## wurtzite gallium mononitride in P63mc, aluminum-fluorine pair (Al_Ga–F_i), lowest-energy configuration for each charge state
hybrid DFT (HSE06) results
remark: not checked against measurements
transition level above the valence band top at a hydrostatic volume change of -1.5% (+1/-1): 0.688 eV
transition level above the valence band top at a hydrostatic volume change of +1.5% (+1/-1): 0.743 eV
transition level above the valence band top at -2% biaxial strain in the (001) plane (+1/-1): 0.720 eV
transition level above the valence band top at +2% biaxial strain in the (001) plane (+1/-1): 0.582 eV
transition level above the valence band top at -1% strain under uniaxial stress along [100] in the most favourable orientation (+1/-1): 0.682 eV
transition level above the valence band top at +1% strain under uniaxial stress along [100] in the most favourable orientation (+1/-1): 0.678 eV

## monoclinic ZrO2 in P21/c, Al on Zr's site next to a vacancy of O, in its lowest form at each charge
hybrid DFT (HSE06) results
remark: the supercell may bias an open shell's anisotropy; a doubtful electronic state; its two charges lie on unlike sites or axes; not checked against measurements
transition level above the valence band top at a hydrostatic volume change of -1.5% (0/-1): 4.536 eV
transition level above the valence band top at a hydrostatic volume change of +1.5% (0/-1): 4.594 eV
transition level above the valence band top at -2% biaxial strain in the (001) plane (0/-1): 4.569 eV
transition level above the valence band top at +2% biaxial strain in the (001) plane (0/-1): 4.553 eV
transition level above the valence band top at -1% strain under uniaxial stress along [100] (0/-1): 4.587 eV
transition level above the valence band top at +1% strain under uniaxial stress along [100] (0/-1): 4.532 eV

## α-quartz SiO2 in P3221, F on O's site, in its lowest form at each charge
hybrid DFT (HSE06) results
remark: not checked against measurements
transition level above the valence band top at a hydrostatic volume change of -1.5% (+1/-1): 5.192 eV
transition level above the valence band top at a hydrostatic volume change of +1.5% (+1/-1): 5.186 eV
transition level above the valence band top at -2% biaxial strain in the (001) plane (+1/-1): 5.217 eV
transition level above the valence band top at +2% biaxial strain in the (001) plane (+1/-1): 5.162 eV
transition level above the valence band top at -1% strain under uniaxial stress along [100] in the most favourable orientation (+1/-1): 5.194 eV
transition level above the valence band top at +1% strain under uniaxial stress along [100] in the most favourable orientation (+1/-1): 5.168 eV

## 4H-carborundum, boron-hydrogen pair (B_C–H_i), lowest-energy configuration for each charge state
hybrid DFT (HSE06) results
remark: the pair may not be bound; its two charges lie on unlike sites or axes; not checked against measurements
transition level above the valence band top at a hydrostatic volume change of -1.5% (0/-2): 2.887 eV
transition level above the valence band top at a hydrostatic volume change of +1.5% (0/-2): 2.841 eV
transition level above the valence band top at -2% biaxial strain in the (001) plane (0/-2): 2.807 eV
transition level above the valence band top at +2% biaxial strain in the (001) plane (0/-2): 2.731 eV
transition level above the valence band top at -1% strain under uniaxial stress along [100] in the most favourable orientation (0/-2): 2.800 eV
transition level above the valence band top at +1% strain under uniaxial stress along [100] in the most favourable orientation (0/-2): 2.828 eV